DFT results

* amorphous SiO2 with 4.1 OH per nm², etch step (*O)SiF3 + CHF3(g) → *OCHF2 + SiF4(g) (CHF3 breaking the last Si-O back bond; once the site has reacted with 2 HF), at the Si that starts bonded to F at 1.56, F at 1.57, F at 1.57 and O at 1.60 Å, whose 1.60 Å bond breaks, 1.45 nm² cell: r²SCAN+rVV10 (remark: not checked against measurements; one patch of a glass that a learned potential made; one site of one small amorphous model; the surface is metastable, as it has a lower form) E_ads = E(surface + reactant) − E(surface) − E(reactant) -0.37 eV, E(separated products) − E(separated reactants) 0.21 eV, ΔE_rxn (separated reactants → separated products, best site found) -0.10 eV, E(adsorbed products) − E(separated reactants) -0.19 eV
* otherwise H-terminated diamond (110) surface, reaction H(g) + SiH2Cl* → SiH2* + HCl(g) (abstraction by a radical) at a surface C atom, a neighbouring C bears H, 1.07 nm² cell: RPBE//r²SCAN+rVV10 (remark: not checked against measurements) adsorption energy before reaction, E(adsorbed) − E(separated) 0.08 eV, energy of reaction between isolated reactants and isolated products -0.38 eV, reaction energy to the adsorbed product state, referenced to the separated reactants, before desorption -0.33 eV, desorption energy of the gas-phase product -0.06 eV
* Si(111) with hydrogen termination, reaction GeH3SiH3(g) + H* → SiH3* + GeH4(g) (exchange with a surface group; the molecule's Si atom gives one of its own H atoms to the leaving group, and takes the surface's) at a surface Si atom, 1.15 nm² cell: rev-vdW-DF2//r²SCAN+rVV10 (remark: not checked against measurements) E(pre-reaction complex) − E(surface) − E(gas-phase reactant) -0.24 eV, E(separated products) − E(separated reactants) -0.22 eV, ΔE_rxn from separated reactants to products still adsorbed on the surface -0.39 eV, E_des of the gas-phase product 0.17 eV
* bare (10-10) surface of wurtzite ZnO, etch step SF4(g) → F (on 2 Zn) + SF3 (on 1 O) (SF4 breaking its S-F bond), 1.34 nm² cell: RPBE//r²SCAN+rVV10 (remark: not checked against measurements; the adsorbed state is a chemically bound adduct; the path starts from an adduct) E_ads = E(surface + reactant) − E(surface) − E(reactant) -0.48 eV
* otherwise unpassivated AlN(10-10) surface, reaction Ga(CH3)3(g) + NH2* → NH(Ga(CH3)2)* + CH4(g) (exchange with a surface group; the two bonds swap partners) at a surface Al atom, a neighbouring N bears H, 1.23 nm² cell: HSE06-D3(BJ)//r²SCAN+rVV10 (remark: not checked against measurements; the reference surface relaxed to a lower form; the surface rearranged as it relaxed) adsorption energy before reaction, E(adsorbed) − E(separated) -1.99 eV
* bare (100) surface of Si0.5Ge0.5, p(2×2) reconstructed with tilted dimers, etch step SOCl2(g) → Cl (on 1 Si) + SOCl (on 1 Ge) (SOCl2 breaking its S-Cl bond), 1.22 nm² cell: HSE06-D3(BJ)//r²SCAN+rVV10 (remark: not checked against measurements; one random arrangement of the alloy) E_ads = E(surface + reactant) − E(surface) − E(reactant) -1.16 eV, E_rxn (product minus isolated reactants) -3.19 eV
* otherwise clean 2×2-reconstructed GaAs(111)A, reaction H2(g) + CH3* → H* + CH4(g) (exchange with a surface group; the molecule's H atom bonds to the surface group's C atom, and the rest of the molecule stays on the surface) at a surface Ga atom, a neighbouring As bears H, 1.66 nm² cell: ωB97M-V//r²SCAN+rVV10 (remark: not checked against measurements) adsorption energy before reaction, E(adsorbed) − E(separated) -0.08 eV, energy of reaction between isolated reactants and isolated products -0.35 eV, reaction energy to the adsorbed product state, referenced to the separated reactants, before desorption -0.52 eV, desorption energy of the gas-phase product 0.17 eV
* clean InAs(001) β2(2×4), reaction PH3(g) → PH2* + H* (dissociative adsorption; PH2 goes to the In atom and H to the As atom) at a threefold atom at the trench's edge and the dimer atom that it bears (bare In and bare As), 2.96 nm² cell: RPBE//r²SCAN+rVV10 (remark: not checked against measurements) adsorption energy before reaction, E(adsorbed) − E(separated) -0.09 eV, energy change on going from the separated reactants to the product -0.05 eV